{"compound": "Al8 N1 P7", "space_group": "P-4m2", "system": "neutral N vacancy, 64-atom cell", "method": "WC", "remark": "doubtful", "cell spin magnetic moment [Bohr magnetons]": 0.496, "maximum spin magnetic moment on a single atom [Bohr magnetons]": 0.048}
{"compound": "As1 La1 S1", "space_group": "Pnma", "system": "neutral As-on-S antisite defect, 48-atom cell", "method": "r2SCAN", "cell spin magnetic moment [Bohr magnetons]": 1, "maximum spin magnetic moment on a single atom [Bohr magnetons]": 0.439}
{"compound": "Co1 Ni2 Pd1", "space_group": "I-4m2", "system": "neutral O in an interstitial position, 32-atom cell", "method": "r2SCAN+rVV10", "remark": "doubtful", "cell spin magnetic moment [Bohr magnetons]": 30.43}
{"compound": "hexagonal chromium disilicide", "system": "Y at the Cr position, 1 in 9", "method": "AM05", "remark": "doubtful: the moment doesn't fit the electron count, so bands are partly filled on this k-mesh", "cell spin magnetic moment [Bohr magnetons]": 0.689, "maximum spin magnetic moment on a single atom [Bohr magnetons]": 0.130}
{"compound": "MgVO3", "space_group": "Cmcm", "system": "Se substituting for O (2-fold site), 1 in 18", "method": "r2SCAN", "cell spin magnetic moment [Bohr magnetons]": 6, "maximum spin magnetic moment on a single atom [Bohr magnetons]": 0.974}
{"compound": "FeSi-type cobalt monosilicide", "system": "Be at the Si position, 25% Be", "method": "SOGGA", "remark": "doubtful: the moment doesn't fit the electron count, so bands are partly filled on this k-mesh", "cell spin magnetic moment [Bohr magnetons]": 1.756, "maximum spin magnetic moment on a single atom [Bohr magnetons]": 0.476}
{"compound": "Ba3 Cr2 Nb1 O9", "space_group": "P-3m1", "system": "neutral Nb-on-Cr antisite defect, 30-atom cell", "method": "HSE06", "cell spin magnetic moment [Bohr magnetons]": 3, "maximum spin magnetic moment on a single atom [Bohr magnetons]": 2.538}
{"compound": "Cs1 Hg1 Li1 Se2", "space_group": "I-4m2", "system": "Co at the Li position, 1 in 5", "method": "r2SCAN+rVV10", "remark": "doubtful: the moment doesn't fit the electron count, so bands are partly filled on this k-mesh", "cell spin magnetic moment [Bohr magnetons]": 2.493, "maximum spin magnetic moment on a single atom [Bohr magnetons]": 2.225}